DFT-HSE06 gives Pd on Ge's site in diamond-cubic Ge (space group Fd-3m) (in its lowest form at each charge) an E_f(strained) − E_f(unstrained) for q = +1 at EF = E_VBM, hydrostatic ΔV/V0 = -1.5% of -5 meV, an E_f(strained) − E_f(unstrained) for q = +1 at EF = E_VBM, hydrostatic ΔV/V0 = +1.5% of 3 meV and a strain-induced shift in formation energy for the lowest-energy defect orientation, uniaxial stress along [110], +1% strain, q = +1, EF = E_VBM of -17 meV. DFT-HSE06 predicts that interstitial H adjacent to Zr-site La (H_i–La_Zr) in monoclinic zirconium oxide (most favourable atomic arrangement for each defect charge) (remark: not checked against measurements) has a formation energy change ΔE_form of the defect in charge state 0 for a -1.5% hydrostatic change in cell volume of 304 meV, a formation energy change ΔE_form of the defect in charge state 0 for a +1.5% hydrostatic change in cell volume of -320 meV, a strain-induced shift in formation energy under -2% in-plane biaxial strain on (001), charge state q = 0 of 450 meV, a strain-induced shift in formation energy under +2% in-plane biaxial strain on (001), charge state q = 0 of -551 meV, a ΔEf (q = 0) at -1% strain under uniaxial stress along [100] of 108 meV and a ΔEf (q = 0) at +1% strain under uniaxial stress along [100] of -120 meV. DFT-HSE06 gives O-site N adjacent to Zr-site La (NO–LaZr) in zircon (ZrSiO4) (most favourable atomic arrangement for each defect charge) (remark: the spin is unsure; the supercell may bias an open shell's anisotropy; not checked against measurements) a formation energy change ΔE_form of the defect in charge state 0 for a -1.5% hydrostatic change in cell volume of 423 meV, a formation energy change ΔE_form of the defect in charge state 0 for a +1.5% hydrostatic change in cell volume of -411 meV, a strain-induced shift in formation energy under -2% in-plane biaxial strain on (001), charge state q = 0 of 810 meV, a strain-induced shift in formation energy under +2% in-plane biaxial strain on (001), charge state q = 0 of -698 meV, a formation enthalpy change of the defect in charge state 0 with uniaxial loading along [100] to -1% strain, preferred orientation of 156 meV and a formation enthalpy change of the defect in charge state 0 with uniaxial loading along [100] to +1% strain, preferred orientation of -206 meV. DFT-HSE06 gives Al-site Zn adjacent to Al-site Ti (ZnAl–TiAl) in aluminium nitride (most favourable atomic arrangement for each defect charge) (remark: not checked against measurements) a formation energy change ΔE_form of the defect in charge state 0 for a -1.5% hydrostatic change in cell volume of 127 meV, a formation energy change ΔE_form of the defect in charge state 0 for a +1.5% hydrostatic change in cell volume of -124 meV, a strain-induced shift in formation energy under -2% in-plane biaxial strain on (001), charge state q = 0 of 297 meV, a strain-induced shift in formation energy under +2% in-plane biaxial strain on (001), charge state q = 0 of -318 meV, a formation enthalpy change of the defect in charge state 0 with uniaxial loading along [100] to -1% strain, preferred orientation of 52 meV and a formation enthalpy change of the defect in charge state 0 with uniaxial loading along [100] to +1% strain, preferred orientation of -57 meV. DFT-HSE06 predicts that Si-site Hf adjacent to Si-site B (HfSi–BSi) in alpha-quartz silicon dioxide (most favourable atomic arrangement for each defect charge) (remark: the supercell may bias an open shell's anisotropy; not checked against measurements) has a formation energy change ΔE_form of the defect in charge state 0 for a -1.5% hydrostatic change in cell volume of 23 meV, a formation energy change ΔE_form of the defect in charge state 0 for a +1.5% hydrostatic change in cell volume of -22 meV, a strain-induced shift in formation energy under -2% in-plane biaxial strain on (001), charge state q = 0 of 32 meV, a formation enthalpy change of the defect in charge state 0 with uniaxial loading along [100] to -1% strain, preferred orientation of -48 meV and a formation enthalpy change of the defect in charge state 0 with uniaxial loading along [100] to +1% strain, preferred orientation of -46 meV.